| crystal | case | theory | remark | ΔQ (-1/-2) [amu^½ Å] | largest atomic displacement between the -1 and -2 charge states [angstrom] |
|---|---|---|---|---|---|
| monoclinic HfO₂ | La-on-Hf substitution complexed with a C-on-O substitution (La_Hf–C_O), at the O site with 4 Hf neighbors (average distance 2.20 Å), spin moment 0 μB in the -1 charge state and 1 μB in the -2 charge state, with the -1 charge state in a metastable structure | DFT (r2SCAN) | a lower electronic state was found | 2.49 | 0.15 |